PBEsol on HSE06 geometries predicts that the (Zn_In + N_O) complex in cubic indium(III) oxide (charge +2, spin 1, on the In site with 6 O at a mean 2.19 Å, about C1 symmetry, nucleus: In with 5 O at 2.10 to 2.17 Å, 2.64 Å from the atom with the most spin) has a CQ(¹¹⁵In) of 204 MHz and a ∫(ρ↑ − ρ↓) dV over the atom's Voronoi cell of 0.022 electrons.